monoclinic AuInGeSe<sub>2</sub>S<sub>2</sub> in C2, monoclinic, +1.6% strain along the [100] axis, no transverse cell relaxation | GLLB-SC (remark: doubtful) | harmonic average of the effective mass of holes over crystal directions: 0.436 m_0